DFT results

beta-H₂CdO₂ by HSE06@PBE -> computed direct band gap 3.733 eV